First-principles data

## Sc<sub>3</sub>GeS<sub>2</sub> in No. 164
DFT (r2SCAN) results
phonon contribution to the basal-plane electrical resistivity at room temperature: 34.57 uOhm cm
phonon contribution to the c-axis resistivity at room temperature: 40.21 uOhm cm
dimensionless electron–phonon coupling λ<sub>el</sub>-ph: 0.349
electron mean free path at room temperature: 5.736 nm

## Sc<sub>2</sub>Zn<sub>3</sub>Ge in No. 166
DFT (r2SCAN) results
phonon contribution to the basal-plane electrical resistivity at room temperature: 27.50 uOhm cm
phonon contribution to the c-axis resistivity at room temperature: 25.87 uOhm cm
dimensionless electron–phonon coupling λ<sub>el</sub>-ph: 0.361
electron mean free path at room temperature: 5.619 nm

## CaAu<sub>2</sub>Si in No. 166
DFT-PBEsol results
remark: doubtful
phonon contribution to the basal-plane electrical resistivity at room temperature: 21.04 uOhm cm
phonon contribution to the c-axis resistivity at room temperature: 158.6 uOhm cm
dimensionless electron–phonon coupling λ<sub>el</sub>-ph: 1.093
electron mean free path at room temperature: 3.967 nm

## CaAu<sub>2</sub>Si<sub>2</sub> in No. 139
DFT-PBEsol results
phonon contribution to the basal-plane electrical resistivity at room temperature: 15.14 uOhm cm
phonon contribution to the c-axis resistivity at room temperature: 9.627 uOhm cm
dimensionless electron–phonon coupling λ<sub>el</sub>-ph: 0.349
electron mean free path at room temperature: 11.96 nm

## Ba<sub>2</sub>Cu<sub>3</sub> in No. 166
DFT-PBEsol results
remark: doubtful
phonon contribution to the basal-plane electrical resistivity at room temperature: 32.26 uOhm cm

## SrHfCu<sub>4</sub>Al<sub>2</sub> in No. 187, on the lattice of CaHfCu4Al2
DFT (r2SCAN) results
phonon contribution to the basal-plane electrical resistivity at room temperature: 18.26 uOhm cm
phonon contribution to the c-axis resistivity at room temperature: 101.9 uOhm cm
dimensionless electron–phonon coupling λ<sub>el</sub>-ph: 0.306
electron mean free path at room temperature: 7.154 nm

## SrPtAs in No. 194
DFT-PBEsol results
phonon contribution to the basal-plane electrical resistivity at room temperature: 36.22 uOhm cm
phonon contribution to the c-axis resistivity at room temperature: 383.3 uOhm cm
dimensionless electron–phonon coupling λ<sub>el</sub>-ph: 0.843
electron mean free path at room temperature: 2.901 nm

## CaCuGeSi<sub>2</sub> in No. 107
DFT (r2SCAN) results
phonon contribution to the basal-plane electrical resistivity at room temperature: 15.09 uOhm cm
phonon contribution to the c-axis resistivity at room temperature: 64.93 uOhm cm
dimensionless electron–phonon coupling λ<sub>el</sub>-ph: 0.518
electron mean free path at room temperature: 9.818 nm